First-principles data

In3Al3N2As4 in P3m1 | MACE-MPA-0 (machine-learned potential) | lowest optical phonon at the zone centre (negative if imaginary): 30.98 cm⁻¹